Simulation summary

Compound; System; Functional; Remark; Quadrupole coupling C_Q of ¹⁷O [MHz]; Field-gradient asymmetry η
InGaZnO4 quenched into the amorphous state at 3 K ps⁻¹; "O atom (bonded to 2 In and 1 Ga; 3.21 Å from the defect) at an O vacancy (charge 0; the missing O was bonded to 1 In and 2 Ga; nearest metals Ga at 1.5 Å, Ga at 1.7 Å, In at 2.4 Å, In at 3.2 Å and Ga at 3.6 Å)"; r2SCAN; "such values missed their lab check; a learned potential made the glass"; 5.75; 0.04